Computed values

WCl6 adsorbate on the clean (0001) surface of ruthenium, undissociated, 0.99 molecules/nm²; r2SCAN+rVV10 (remark: at best metastable, as a reacted form is lower in r2SCAN+rVV10); shortest interfacial W-Ru bond, adsorbate W to substrate Ru 3.00 Å; shortest interfacial Cl-Ru bond, adsorbate Cl to substrate Ru 2.37 Å; largest change in W-Cl bond length on adsorption 0.205 Å